[r2SCAN+rVV10 with HSE06 band edges] Fm-3m PbS(110)/Pca21 HfO2(110) (remark: this method missed its lab check): band offset CBM(PbS) − CBM(HfO2) = -2.82 eV
[r2SCAN+rVV10 with HSE06 band edges] P-4m2 Si3Ge(210) [diamond structure (310)]/I4mm Pb2ZrTiO6(100) [perovskite (110)] (remark: this method missed its lab check): band offset CBM(Si3Ge) − CBM(Pb2ZrTiO6) = 0.87 eV